crystal; space group; case; theory; result
SbAs3N4; -; sheet; PBE; "average nearest-neighbor distance 1.929 Å; out-of-plane distance between the outermost atoms 2.307 Å; a 6.087 Å; unit cell dimension b 8.351 Å; mean interatomic distance between arsenic and its 3 nearest neighbouring atoms 1.923 Å; mean interatomic distance between antimony and its 3 nearest neighbouring atoms 2.098 Å"
orthorhombic BiF3 (010) surface; -; t_film = 7.2 Å; PBEsol; "average nearest-neighbor distance 2.240 Å; vertical distance between the film's topmost and bottommost nuclei 6.245 Å; smallest interatomic separation 2.224 Å"
monoclinic ordered GaTeCl0.5I0.5; P2/m; 2D sheet, 3L; PBE+D3(BJ); "average nearest-neighbor distance 2.483 Å; out-of-plane distance between the outermost atoms 21.06 Å; mean spacing of neighbouring layers 7.738 Å"
Ag2In3; P-3m1; (10-10) surface, 12.4 Å film; PBE; "average nearest-neighbor distance 2.880 Å; vertical distance between the film's topmost and bottommost nuclei 11.03 Å; smallest interatomic separation 2.834 Å"
MoP; -; (10-10) film, about 14 Å thick, with As for the outermost P; PBE; "average nearest-neighbor distance 2.420 Å; out-of-plane distance between the outermost atoms 13.53 Å; first-neighbor distance from a substitutional site to the film's host atoms 2.639 Å"
Cu2NI; C2; (100) surface, 7.0 Å film; PBEsol; "average nearest-neighbor distance 1.966 Å; vertical distance between the film's topmost and bottommost nuclei 6.379 Å; smallest interatomic separation 1.775 Å"
orthorhombic CaAg (001) surface; Cmcm; t_film = 18.3 Å; r²SCAN; "average nearest-neighbor distance 2.986 Å; vertical distance between the film's topmost and bottommost nuclei 16.15 Å; smallest interatomic separation 2.806 Å"
rhombohedral TiSn2Se6; R-3; 2D sheet, 2L; PBE+D3(BJ); "average nearest-neighbor distance 2.604 Å; out-of-plane distance between the outermost atoms 9.126 Å; mean spacing of neighbouring layers 5.988 Å"